First-principles data

Within PET-OMat-S (machine-learned potential), TiV6Ga in Amm2 is found to have an incompressibility of 151 GPa.
Within PBEsol, HfZr₂Rh₆Ga₃ intermetallic in Immm is found to have a D(E) averaged from about 0.4 eV below to about 0.4 eV above E_F of 0.306 states/eV per atom.
Within PBEsol, RhIn₂ intermetallic in I4/mcm is found to have an incompressibility of 93 GPa.
Within HSE06, the titanium molybdenum tantalum silicide TiMo₂TaSi₄ in Pmm2 is found to have a mean atomic volume of 15 Å³/atom.